Computed values

Mo(C$_6$H$_6$)$_2$(ads) → Mo(C$_6$H$_6$)(ads) + C$_6$H$_6$(ads) on Mo(110); harmonic transition-state theory on RPBE//rev-vdW-DF2 (remark: the path may rise further; only an estimate, as no saddle converged); log10 of the forward rate constant in s⁻¹ (200 °C): 11.3; log10 of the forward rate constant in s⁻¹ (300 °C): 11.4; log10 of the forward rate constant in s⁻¹ (400 °C): 11.5; log10 of the backward rate constant in s⁻¹ (300 °C, per site at unit coverages): -9.9; log10 of the reaction probability per collision from the gas (300 °C): -3.1